Computed values

Q: What does r²SCAN give for CaPtSn (Pnma)?
A: The calculated density is 8.75 g cm⁻³, the formation energy with respect to competing phases is -81 meV atom⁻¹, the E_coh is 4.68 eV per atom and the electronic density of states at the Fermi level N(EF) is 0.38 per eV per atom.

Q: What does r²SCAN give for YThC4 (No. 123)?
A: The calculated density is 6.91 g cm⁻³, the formation energy with respect to competing phases is 71 meV atom⁻¹, the E_coh is 7.09 eV per atom and the electronic density of states at the Fermi level N(EF) is 0.35 per eV per atom.

Q: What does r²SCAN give for MgZnSi2O6 (No. 60)?
A: The calculated density is 3.65 g cm⁻³, the formation energy with respect to competing phases is 11 meV atom⁻¹ and the E_coh is 5.73 eV per atom.

In the lab, NaH (Fm-3m) shows a cohesive energy of 91.7 kcal/mol (atomization energy per formula unit). In the lab, NaH (rock-salt, Fm-3m) shows a density of 1.4 g/cm³.
Q: What does r2SCAN+rVV10 give for NaH (P63/mmc)?
A: The calculated density is 1.23 g cm⁻³ and the E_coh is 1.99 eV per atom.

Task: estimate the r²SCAN result for CsNa(N3)2 (No. 166).
Answer: calculated density 2.50 g cm⁻³, formation energy with respect to competing phases 64 meV atom⁻¹ and E_coh 3.91 eV per atom

Task: estimate the PBEsol result for La2TaON3 (No. 107).
Answer: calculated density 8.38 g cm⁻³

Task: estimate the r²SCAN result for Ca2MgIn3 (P4/mmm).
Answer: calculated density 4.75 g cm⁻³, formation energy with respect to competing phases 67 meV atom⁻¹, E_coh 2.62 eV per atom and electronic density of states at the Fermi level N(EF) 0.43 per eV per atom

Task: estimate the r²SCAN result for SrCuAs (No. 194).
Answer: calculated density 5.61 g cm⁻³, formation energy with respect to competing phases -83 meV atom⁻¹ and E_coh 3.80 eV per atom